Simulation summary

Ta4NbWCN5 [Pm] / DFT-PBEsol / E_f -1.31 eV/atom